formula & system & method & remark & result \\
\hline
amorphous HfO2 film surface with an areal OH density of 6.7/nm² & reaction [C2H5O]* + Hf(OtBu)4 → OtBu* + [C2H5O]Hf(OtBu)3 (Hf(OtBu)4 = tetrakis(tert-butoxo)hafnium) at a full inhibitor layer of ethanol (bound by EtOH + OH* → C2H5O* + H2O; 5.9 per nm²), 1.19 nm² supercell, gas pressure 10 Pa & transition-state theory on HSE06-D3(BJ)//r2SCAN+rVV10 & not checked against measurements; crowded by its periodic images; from a constrained structure, not a true saddle; in the adsorbed product the ligand only bridges to the surface; one patch of a glass that a learned potential made; the constraint may raise the top; the separated products may be too high; with estimated vibrations & log10 of the site-normalised net rate (s⁻¹) at 150 °C, parallel reactions not considered -33.3; log10 of the site-normalised net rate (s⁻¹) at 250 °C, parallel reactions not considered -28.5; log10 of the site-normalised net rate (s⁻¹) at 350 °C, parallel reactions not considered -25.3 \\
hydroxylated monoclinic ZrO2(-111), with 4.5 bridging OH per nm² & reaction O-H* + HfCl4 → O-HfCl3* + HCl at a full inhibitor layer of trimethoxy(propyl)silane (bound by Si(nPr)(OMe)3 + H* → SiC5H13O2* + CH4O; 2.3 per nm²), 1.33 nm² cell, gas at 10 Pa & transition-state theory on rev-vdW-DF2//r2SCAN+rVV10 & not checked against measurements; other bonds change too; with estimated vibrations & log10 of the site-normalised net rate (s⁻¹) at 150 °C, parallel reactions not considered -13.5; log10 of the site-normalised net rate (s⁻¹) at 250 °C, parallel reactions not considered -11.1; log10 of the site-normalised net rate (s⁻¹) at 350 °C, parallel reactions not considered -9.5 \\
Ru(0001) (clean surface) & reaction HfCl4 → HfCl3* + Cl* at a full inhibitor layer of benzotriazole (bound by benzotriazole → C6H5N3*; 1.9 per nm²), 1.57 nm² supercell, gas pressure 10 Pa & transition-state theory on optB88-vdW//r2SCAN+rVV10 & not checked against measurements; the product can fall back, so it assumes a further step that takes 1 s; with estimated vibrations & log10 of the site-normalised net rate (s⁻¹) at 150 °C, parallel reactions not considered -1.4; log10 of the site-normalised net rate (s⁻¹) at 250 °C, parallel reactions not considered -1.1; log10 of the site-normalised net rate (s⁻¹) at 350 °C, parallel reactions not considered -0.8 \\
amorphous SiO2 film surface with an areal OH density of 4.1/nm² & reaction O-H* + HfCp(NMe2)3 → O-Hf(C5H5)(NMe2)2* + HNMe2 (HfCp(NMe2)3 = (cyclopentadienyl)tris(dimethylamido)hafnium) at a full inhibitor layer of HCOOH (bound by HCOOH + OH* → CHO2* + H2O; 4.1 per nm²), less one molecule per cell,, 1.45 nm² supercell, gas pressure 10 Pa & transition-state theory on r2SCAN+rVV10 & not checked against measurements; from a constrained structure, not a true saddle; one patch of a glass that a learned potential made; other bonds change too; the slab has a lower form; with estimated vibrations & log10 of the site-normalised net rate (s⁻¹) at 150 °C, parallel reactions not considered 4.1; log10 of the site-normalised net rate (s⁻¹) at 250 °C, parallel reactions not considered 4.1; log10 of the site-normalised net rate (s⁻¹) at 350 °C, parallel reactions not considered 4.0 \\
NH2/NH-terminated amorphous Si3N4 (4.3 NH2/nm², 4.3 NH/nm²) & reaction [C5H7O2]* + RuO4 → [C5H7O2]O2RuO2* at a full inhibitor layer of acetylacetone (enol) (bound by Hacac + NH2* → C5H7O2* + NH3; 3.4 per nm²), less one molecule per cell,, 1.16 nm² supercell, gas pressure 10 Pa & transition-state theory on optB88-vdW//r2SCAN+rVV10 & not checked against measurements; an unconfirmed saddle; its edge-sharing tetrahedra may be unusually reactive; one patch of a glass that a learned potential made; the product can fall back, so it assumes a further step that takes 1 s; the slab has a lower form; with estimated vibrations & log10 of the site-normalised net rate (s⁻¹) at 150 °C, parallel reactions not considered 3.7; log10 of the site-normalised net rate (s⁻¹) at 250 °C, parallel reactions not considered 1.9; log10 of the site-normalised net rate (s⁻¹) at 350 °C, parallel reactions not considered -0.5 \\
W(110) (clean surface) & reaction Mo(PhEt)2 → C16H19Mo* + H* (by C-H scission; Mo(PhEt)2 = bis(ethylbenzene)molybdenum) at a full inhibitor layer of ethanol (bound by EtOH → C2H5O* + ½ H2; 6.7 per nm²), less one molecule per cell,, 1.48 nm² supercell, gas pressure 10 Pa & transition-state theory on optB88-vdW//r2SCAN+rVV10 & not checked against measurements; an unconfirmed saddle; assumes that the H is carried off; the inhibitors move aside, over an unknown barrier; the reference layer relaxed to a lower form; with estimated vibrations & log10 of the site-normalised net rate (s⁻¹) at 150 °C, parallel reactions not considered -10.1; log10 of the site-normalised net rate (s⁻¹) at 250 °C, parallel reactions not considered -8.8; log10 of the site-normalised net rate (s⁻¹) at 350 °C, parallel reactions not considered -7.8 \\
amorphous Al2O3 film surface with an areal OH density of 7.2/nm² & reaction [CHO2]* + MoCl5 → Cl* + [CHO2]MoCl4* at a full inhibitor layer of HCOOH (bound by HCOOH + OH* → CHO2* + H2O; 4.5 per nm²), less one molecule per cell,, 1.11 nm² supercell, gas pressure 10 Pa & transition-state theory on HSE06-D3(BJ)//r2SCAN+rVV10 & not checked against measurements; one patch of a glass that a learned potential made; other bonds change too; the product can fall back, so it assumes a further step that takes 1 s; the slab has a lower form; with estimated vibrations & log10 of the site-normalised net rate (s⁻¹) at 250 °C, parallel reactions not considered -13.8; log10 of the site-normalised net rate (s⁻¹) at 400 °C, parallel reactions not considered -12.2; log10 of the site-normalised net rate (s⁻¹) at 550 °C, parallel reactions not considered -12.5 \\
Cu(111) (clean surface) & reaction [C5H7O2]* + MoO2Cl2 → Cl* + [C5H7O2]MoO2Cl* at a full inhibitor layer of acetylacetone (enol) (bound by Hacac → C5H7O2* + ½ H2; 2.7 per nm²), 1.48 nm² supercell, gas pressure 10 Pa & transition-state theory on rev-vdW-DF2//r2SCAN+rVV10 & not checked against measurements; the adsorbed precursor is ionized, so this holds only at about one per cell; the product can fall back, so it assumes a further step that takes 1 s; with estimated vibrations & log10 of the site-normalised net rate (s⁻¹) at 250 °C, parallel reactions not considered -5.5; log10 of the site-normalised net rate (s⁻¹) at 400 °C, parallel reactions not considered -7.2; log10 of the site-normalised net rate (s⁻¹) at 550 °C, parallel reactions not considered -8.2 \\
clean TiN(100) surface & reaction MoF6 → MoF5* + F* at a full inhibitor layer of acetylacetone (enol) (bound by Hacac → C5H7O2* + ½ H2; 3.4 per nm²), 1.78 nm² supercell, gas pressure 10 Pa & transition-state theory on optB88-vdW//r2SCAN+rVV10 & not checked against measurements; a product has no bond to the surface, and might desorb; each molecule is taken to wait as the bound ion; from a constrained structure, not a true saddle; its electronic state is in doubt; the adsorbed precursor is ionized, so this holds only at about one per cell; the product can fall back, so it assumes a further step that takes 1 s; the top may be a constrained point on the way into the layer; with estimated vibrations & log10 of the site-normalised net rate (s⁻¹) at 250 °C, parallel reactions not considered -4.7; log10 of the site-normalised net rate (s⁻¹) at 400 °C, parallel reactions not considered -1.3; log10 of the site-normalised net rate (s⁻¹) at 550 °C, parallel reactions not considered 0.2 \\
Cu2O(100) with 5.6 bridging OH/nm² (model of native copper oxide) & reaction O-H* + Mo(C6H6)2 → O-Mo(C6H6)(C6H6·H)*, 1.43 nm² supercell, gas pressure 10 Pa & transition-state theory on optB88-vdW//r2SCAN+rVV10 & r2SCAN+rVV10 missed its lab check on sticking probabilities; a lower path may exist; a structure isn't fully relaxed; the product can fall back, so it assumes a further step that takes 1 s; with estimated vibrations & log10 of the site-normalised net rate (s⁻¹) at 150 °C, parallel reactions not considered -11.2; log10 of the site-normalised net rate (s⁻¹) at 250 °C, parallel reactions not considered -11.4; log10 of the site-normalised net rate (s⁻¹) at 350 °C, parallel reactions not considered -11.5; log10 of the site-normalised net rate (s⁻¹) at 450 °C, parallel reactions not considered -11.6 \\
amorphous TiO2 film surface with an areal OH density of 4.1/nm² & reaction RuCpEt(CO)2 → Ru(C5H5)Et(CO)* + CO (RuCpEt(CO)2 = dicarbonyl(cyclopentadienyl)(ethyl)ruthenium), 1.46 nm² supercell, gas pressure 10 Pa & transition-state theory on rev-vdW-DF2//r2SCAN+rVV10 & this method missed its lab check on sticking probabilities; one patch of a glass that a learned potential made; with estimated vibrations & log10 of the site-normalised net rate (s⁻¹) at 150 °C, parallel reactions not considered -16.7; log10 of the site-normalised net rate (s⁻¹) at 250 °C, parallel reactions not considered -13.8; log10 of the site-normalised net rate (s⁻¹) at 350 °C, parallel reactions not considered -11.8; log10 of the site-normalised net rate (s⁻¹) at 450 °C, parallel reactions not considered -10.3 \\
wz-CoO(0001) with 5.7 bridging OH nm⁻², as a model of the native oxide on cobalt & reaction HfCl4 → HfCl3* + Cl* at a full inhibitor layer of aniline (bound by aniline + OH* → C6H6N* + H2O; 3.6 per nm²), less one molecule per cell,, 1.40 nm² supercell, gas pressure 10 Pa & transition-state theory on HSE06-D3(BJ)//r2SCAN+rVV10 & not checked against measurements; the product can fall back, so it assumes a further step that takes 1 s; with estimated vibrations & log10 of the site-normalised net rate (s⁻¹) at 150 °C, parallel reactions not considered -0.3; log10 of the site-normalised net rate (s⁻¹) at 250 °C, parallel reactions not considered 0.0; log10 of the site-normalised net rate (s⁻¹) at 350 °C, parallel reactions not considered 0.2 \\
Mo(110) (clean surface) & reaction [C4H9S]* + Mo(NtBu)2(NMe2)2 → NMe2* + [C4H9S]Mo(NtBu)2(NMe2) (Mo(NtBu)2(NMe2)2 = bis(tert-butylimido)bis(dimethylamido)molybdenum) at a full inhibitor layer of butanethiol (bound by BuSH → C4H9S* + ½ H2; 5.9 per nm²), 1.54 nm² supercell, gas pressure 10 Pa & transition-state theory on r2SCAN+rVV10 & not checked against measurements; a surface atom is drawn up, over an unknown barrier; an inhibitor lifts off the surface, over an unknown barrier; from a constrained structure, not a true saddle; the final products' energy is unknown; with estimated vibrations & log10 of the site-normalised net rate (s⁻¹) at 150 °C, parallel reactions not considered -98.5; log10 of the site-normalised net rate (s⁻¹) at 250 °C, parallel reactions not considered -80.9; log10 of the site-normalised net rate (s⁻¹) at 350 °C, parallel reactions not considered -68.9 \\